At the r²SCAN level, Ca2Fe2P2CN (space group Imma) shows an avg. NN distance (C) of 1.677 Å.